Calculated properties

Q: What does r2SCAN meta-GGA give for trigonal Sc$_{9}$In$_{2}$GaN$_{3}$ (P$\bar{3}$m1)?
A: The density is 4.732 g/cm³, the mean distance to the nearest neighbour is 2.399 Å, the lattice constant a is 6.275 Å, the lattice constant c is 7.678 Å and the mean distance from the Sc site to its 2 nearest neighbours is 2.218 Å.

Task: estimate the r2SCAN meta-GGA result for hexagonal MnCoGe (P6$_{3}$/mmc) (remark: doubtful).
Answer: volume 12.7 Å³/atom

Task: estimate the r2SCAN meta-GGA result for WMoIr2Ru4 (Amm2).
Answer: density of states within about 0.2 eV of the Fermi level 0.618 states/eV per atom, shear modulus (Hill average) 205.7 GPa, Young's modulus (Hill average) 514.9 GPa, Poisson's ratio (Hill average) 0.252, longitudinal speed of sound in a polycrystal 6.281 km/s and transverse speed of sound in a polycrystal 3.618 km/s

Q: What does DFT (PBEsol) give for rhombohedral Cd$_{3}$S$_{2}$Se (R3m)?
A: The mean electron mass is 0.09 m_e.